Simulation summary

| formula | system | method | result |
|---|---|---|---|
| gaseous MgH(iPr)⁻ | doublet, anion of: hydrido(isopropyl)magnesium | ωB97X-D3(BJ) | Hirshfeld charge q(Mg) -0.13 e; partial charge (Hirshfeld) of the lone H on central Mg -0.32 e; iPr group charge (Hirshfeld) -0.55 e; spin population (Hirshfeld) of the magnesium atom 0.82; integrated spin density on the monoatomic H ligand of the central Mg (Hirshfeld partitioning) 0.05; Hirshfeld spin population on the isopropyl ligand 0.13 |
| gaseous MgH(OMe)⁻ | doublet, anion of: hydrido(methoxo)magnesium | ωB97X-D3(BJ) | Hirshfeld charge q(Mg) -0.10 e; partial charge (Hirshfeld) of the lone H on central Mg -0.32 e; net Hirshfeld charge on the methoxide ligand -0.58 e; spin population (Hirshfeld) of the magnesium atom 0.84; integrated spin density on the monoatomic H ligand of the central Mg (Hirshfeld partitioning) 0.07; integrated spin density on the MeO moiety (Hirshfeld partitioning) 0.10 |